Simulation summary

1. W (110), bare, reaction [C9H15N2]* + Hf(NMe2)4 → NMe2* + [C9H15N2]Hf(NMe2)3* (Hf(NMe2)4 = tetrakis(dimethylamido)hafnium) at a full inhibitor layer of 1,3-diisopropylimidazol-2-ylidene (bound by IiPr → C9H15N2* + ½ H2; 1.3 per nm²), surface cell area 1.48 nm²: rev-vdW-DF2//r2SCAN+rVV10 (remark: not checked against measurements; from a constrained structure, not a true saddle) transition-state energy (relative to the separated reactants) 2.30 eV, activation barrier (from the adsorbed state) 3.22 eV
2. bare Ru(0001), reaction Hf(NMe2)4 → Hf(NMe2)3* + NMe2* (Hf(NMe2)4 = tetrakis(dimethylamido)hafnium) at a full inhibitor layer of 1-hexyne (bound by BuCCH → C6H9* + ½ H2; 6.3 per nm²), less one molecule per cell,, 1.57 nm² cell: r2SCAN+rVV10 (remark: not checked against measurements; from a constrained structure, not a true saddle) transition-state energy (relative to the separated reactants) 5.28 eV, activation barrier (from the adsorbed state) 5.88 eV, shift of the transition-state energy by the inhibitor (inhibited less uninhibited surface, each at its best site) 8.47 eV
3. methylated amorphous SiO2 (a model of SiOCH), with 2.8 Si-CH3 and 1.4 OH per nm², reaction O-H* + Ru(cymene)(chd) → O-Ru(cymene)(chd·H)* (Ru(cymene)(chd) = (1,3-cyclohexadiene)(p-cymene)ruthenium) at a full inhibitor layer of acetic acid (bound by AcOH + OH* → C2H3O2* + H2O; 0.7 per nm²), 1.45 nm² cell: rev-vdW-DF2//r2SCAN+rVV10 (remark: not checked against measurements; from a constrained structure, not a true saddle; one patch of a glass that a learned potential made; the slab may have a lower form) transition-state energy (relative to the separated reactants) 1.27 eV, activation barrier (from the adsorbed state) 1.96 eV, shift of the transition-state energy by the inhibitor (inhibited less uninhibited surface, each at its best site) 1.14 eV
4. a-HfO2 (6.7 OH/nm²), reaction Hf(NMe2)4 → HfC8H24N4(H)* (in which the surface's O-H bond parts, with what it took from the surface in brackets; Hf(NMe2)4 = tetrakis(dimethylamido)hafnium) at a full inhibitor layer of chlorotrimethylsilane (bound by SiMe3Cl + H* → SiC3H9* + HCl; 2.5 per nm²), surface cell area 1.19 nm²: r2SCAN+rVV10 (remark: not checked against measurements; one patch of a glass that a learned potential made) transition-state energy (relative to the separated reactants) -0.47 eV, activation barrier (from the adsorbed state) 0.44 eV, shift of the transition-state energy by the inhibitor (inhibited less uninhibited surface, each at its best site) 1.99 eV
5. Mo (110), bare, reaction ZnEt2 → ZnEt* + Et* (ZnEt2 = diethylzinc) at a full inhibitor layer of aniline (bound by aniline → C6H6N* + ½ H2; 2.6 per nm²), less one molecule per cell,, surface cell area 1.54 nm²: optB88-vdW//r2SCAN+rVV10 (remark: not checked against measurements; from a constrained structure, not a true saddle) transition-state energy (relative to the separated reactants) -1.50 eV, activation barrier (from the adsorbed state) 0.11 eV, shift of the transition-state energy by the inhibitor (inhibited less uninhibited surface, each at its best site) 0.16 eV
6. amorphous Si3N4 with 4.3 NH2 and 4.3 NH per nm², reaction N-H* + Hf(MeCp)2Me2 → N-Hf(MeCp)2Me* + CH4 (Hf(MeCp)2Me2 = dimethylbis(methylcyclopentadienyl)hafnium) at a full inhibitor layer of acetic acid (bound by AcOH + NH2* → C2H3O2* + NH3; 4.3 per nm²), 1.16 nm² cell: ωB97M-V//r2SCAN+rVV10 (remark: not checked against measurements; its edge-sharing tetrahedra may be unusually reactive; one patch of a glass that a learned potential made; the slab has a lower form) transition-state energy (relative to the separated reactants) 1.54 eV, activation barrier (from the adsorbed state) 2.62 eV, shift of the transition-state energy by the inhibitor (inhibited less uninhibited surface, each at its best site) 1.35 eV
7. a-Al2O3 (7.2 OH/nm²), reaction O-H* + Hf(NMe2)4 → O-Hf(NMe2)3* + HNMe2 (Hf(NMe2)4 = tetrakis(dimethylamido)hafnium) at a full inhibitor layer of acetic acid (bound by AcOH + OH* → C2H3O2* + H2O; 5.4 per nm²), less one molecule per cell,, surface cell area 1.11 nm²: optB88-vdW//r2SCAN+rVV10 (remark: not checked against measurements; from a constrained structure, not a true saddle; one patch of a glass that a learned potential made; the reference layer relaxed to a lower form; the slab has a lower form) transition-state energy (relative to the separated reactants) 1.04 eV, activation barrier (from the adsorbed state) 2.25 eV
8. Cu (111), bare, reaction [CHO2]* + HfCp(NMe2)3 → NMe2* + [CHO2]Hf(C5H5)(NMe2)2* (HfCp(NMe2)3 = (cyclopentadienyl)tris(dimethylamido)hafnium) at a full inhibitor layer of HCOOH (bound by HCOOH → CHO2* + ½ H2; 6.7 per nm²), less one molecule per cell,, surface cell area 1.48 nm²: optB88-vdW//r2SCAN+rVV10 (remark: not checked against measurements; an unconfirmed saddle) transition-state energy (relative to the separated reactants) -0.64 eV, activation barrier (from the adsorbed state) 0.52 eV
9. TiN(100) (clean surface), reaction RuCp2 → C10H9Ru* + H* (by C-H scission, with the H going to the surface's N; RuCp2 = bis(cyclopentadienyl)ruthenium) at a full inhibitor layer of butanethiol (bound by BuSH → C4H9S* + ½ H2; 5.6 per nm²), less one molecule per cell,, surface cell area 1.78 nm²: optB88-vdW//r2SCAN+rVV10 (remark: not checked against measurements; a higher saddle may lie on the way; an unconfirmed saddle; other bonds change too; the reference layer relaxed to a lower form) transition-state energy (relative to the separated reactants) 3.23 eV, activation barrier (from the adsorbed state) 3.90 eV, shift of the transition-state energy by the inhibitor (inhibited less uninhibited surface, each at its best site) 2.92 eV